DFT results

GaN: GaN with 1 Si added and 2 Ga removed, in charge state −2, structure ce1e17
functional: DFT (r2SCAN)
energy relative to the initial configuration: -0.55 eV

C-doped InP (4×10¹³ cm⁻³) under +0.6% strain
functional: effective-mass theory with HSE06 parameters
r.m.s. radius: 2.78 nm

Gd3SnC (space group Pm-3m)
functional: DFT (r2SCAN)
crystallographic density Dx: 8.27 g/cc
energy relative to competing phases: -73 meV/atom
atomisation energy per atom: 5.27 eV atom⁻¹
DOS at EF: 0.30 per eV per atom

Ba3O(OH)4 (space group R-3m)
functional: vdW-DF-cx
total magnetic moment per atom: 0.00 Bohr magnetons per atom

CrOBr (space group Pmmn), compare: mixture
functional: PBEsol against the same mixture
E(compound) − E(competing-phase mixture) in PBEsol: 77 meV/atom

Si(111) surface with 2/3 ML Br and 1/3 ML CN
functional: our DFT code (LDA)
remark: counted from the hydrogen-terminated face
additional surface stress: -0.0812 N/m

ThNiCu (space group P-6m2)
functional: DFT (r2SCAN)
volume per atom: 18.7 Å³/atom

Ca2ErCu3 (space group P3m1)
functional: DFT (r2SCAN)
remark: 4f levels left out
calculated band-gap energy: 0.00 eV

NaLiMoO4 (space group P4122)
functional: DFT (r2SCAN)
energy relative to competing phases: 21 meV/atom

Al6Ga30N36:Si
functional: VASP (HSE06 on PBE+U geometries)
transition level referenced to the VBM: 2.259 eV
temperature of the DLTS peak: 2210 K
emission energy: 1.01 eV
radiative Cn: 0.112 10⁻¹³ cm³/s

10 µm of 3C-AlN, doped to 1e16 cm⁻³
functional: Quantum ESPRESSO (PBE)
voltage at breakdown: 2030 V
decimal logarithm of the current density due to tunnelling at breakdown: -12.7 A/cm²
field at which the electron impact ionization coefficient reaches 10⁴ cm⁻¹: 23.6 MV/cm
electron drift velocity at the breakdown field: 1.05 10⁷ cm/s
ionization threshold energy of holes: 3.92 eV

MoRhP(210) surface (space group Pnma)
functional: RPBE
N adsorption energy (RPBE): -0.12 eV
O adsorption energy (RPBE): -0.93 eV
nitrogen adsorption energy minus oxygen adsorption energy calculated with the RPBE functional: 0.80 eV

Tl2CuRhCl6 (space group I4/m)
functional: DFT (r2SCAN)
crystallographic density Dx: 5.68 g/cc
energy relative to competing phases: 2 meV/atom
atomisation energy per atom: 3.08 eV atom⁻¹

MgBrCl(0001) surface (space group P-3m1)
functional: r2SCAN+rVV10
specific surface energy: 0.07 J/m^2

Na2SiTeO6 (space group P-1)
functional: DFT (PBE)
E_f: -1.75 eV atom⁻¹

La4Bi(310) surface (space group I4/m)
functional: r2SCAN+rVV10
E_vac − EF: 3.03 eV

berndtite (SnS2) (space group P-3m1)
functional: rev-vdW-DF2
crystallographic density Dx: 4.38 g/cc
energy relative to competing phases: -35 meV/atom
measured: density 4.5 g/cm³ (288 to 298 K)

ZrCoP (space group Pnma), (210) surface
functional: RPBE
E_ads of CH3 (RPBE): 0.75 eV
C adsorption energy (RPBE): 2.16 eV
RPBE adsorption energy of C relative to that of CH3: 1.41 eV

La3GdO6 (space group Pm)
functional: DFT (r2SCAN)
total magnetic moment per atom: 0.00 Bohr magnetons per atom

Heusler Ru2TaGa (space group Fm-3m)
functional: DFT (r2SCAN)
E_f: -0.66 eV atom⁻¹

Y2O2Te (space group P-3m1)
functional: hybrid DFT (HSE06)
calculated direct band gap: 1.59 eV
crystallographic density Dx: 5.94 g/cc

ZnIn2Ga2O7 (space group P-6m2)
functional: DFT (r2SCAN)
total magnetic moment per atom: 0.00 Bohr magnetons per atom

GaP with one Cd atom knocked off its site
functional: PBEsol with the dimer method
return barrier: 0.273 eV

Al2Hf5N8 (space group P-3m1)
functional: DFT (r2SCAN)
volume per atom: 11.4 Å³/atom

RbPt2Ge2(001) surface (space group I4/mmm), alternative termination
functional: DFT (PBE)
specific surface energy: 0.41 J/m^2

C_B(1,2)–C_N(0,1)–O_N(0,2)–Be_B(1,1) defect complex in hBN under (−0.5, 0)% strain
functional: ΔSCF with r2SCAN (spin-purified singlet)
ZPL position: 3.296 eV

MgTaN2 (space group R-3m)
functional: DFT (r2SCAN)
total magnetic moment per atom: 0.00 Bohr magnetons per atom

threefold-coordinated F in 2 nm HfO2 on 1.43 nm SiO2 with a −0.2 V dipole
functional: HSE06 trap levels in a Markov noise model with charge-sheet steps
log₁₀ of the random telegraph noise (RTN) in µV: 1.99

LaPd3B(111) surface (space group Pm-3m)
functional: r2SCAN+rVV10
specific surface energy: 1.14 J/m^2

LiBa2P (space group P63/mmc)
functional: DFT (r2SCAN)
maximum magnetic moment on an individual atom: 0.03 μB
volume magnetization μ0M: 0.02 T
magnitude of the spin polarization at the Fermi level: 5 %
magnetic energy difference ΔE = E_other − EFM (lowest-energy other order): 38 meV per magnetic atom

LuSBr (space group Pmmn)
functional: r2SCAN+D4
volume per atom: 28.2 Å³/atom

10 µm, 2×10¹⁵ cm⁻³ doped 2H-Al3GaN4 drift layer
functional: Band-to-band tunnelling model with HSE06 gap and PBE momentum matrix elements
decimal logarithm of the current density due to tunnelling at breakdown: -15.3 A/cm²